Computed values

crystal & space group & theory & result \\
\hline
cubic YPd4Ge12 & #204 & r2SCAN meta-GGA & ε″ (interband, 3 eV) 18; ε″ (interband, 5 eV) 6.6 \\
monoclinic Ca2MgSi2 & #12 & r2SCAN meta-GGA & ε″ (interband, 0.5 eV) 7.7; ε″ (interband, 0.75 eV) 6.6; ε″ (interband, 1 eV) 8.8; ε″ (interband, 1.25 eV) 9.2; ε″ (interband, 1.5 eV) 13; ε″ (interband, 2 eV) 17 \\
monoclinic CaCu2 & #12 & r2SCAN meta-GGA & ε″ (interband, 3 eV) 6.9; ε″ (interband, 5 eV) 3.7 \\
La6SiSb2S3 & C2/m & r²SCAN+rVV10 & ε″ (interband, 0.5 eV) 5.9; ε″ (interband, 0.75 eV) 3.1; ε″ (interband, 1 eV) 3.8; ε″ (interband, 1.25 eV) 5.7; ε″ (interband, 1.5 eV) 6.8; ε″ (interband, 2 eV) 6.2 \\
MoRu3 & Pmmn & r2SCAN meta-GGA & ε″ (interband, 3 eV) 36; ε″ (interband, 5 eV) 11 \\
Pb2OsO6 & P21/c & r2SCAN meta-GGA & ε″ (interband, 0.5 eV) 18; ε″ (interband, 0.75 eV) 27; ε″ (interband, 1 eV) 25; ε″ (interband, 1.25 eV) 20; ε″ (interband, 1.5 eV) 13; ε″ (interband, 2 eV) 6.1 \\
hexagonal NdZn5 & #191 & r2SCAN meta-GGA & ε″ (interband, 0.5 eV) 54; ε″ (interband, 0.75 eV) 28; ε″ (interband, 1 eV) 27; ε″ (interband, 1.25 eV) 27; ε″ (interband, 1.5 eV) 21; ε″ (interband, 2 eV) 24 \\
Mg2Ni3Ga & R-3m & r2SCAN meta-GGA & ε″ (interband, 0.5 eV) 89; ε″ (interband, 0.75 eV) 83; ε″ (interband, 1 eV) 60; ε″ (interband, 1.25 eV) 37; ε″ (interband, 1.5 eV) 28; ε″ (interband, 2 eV) 13 \\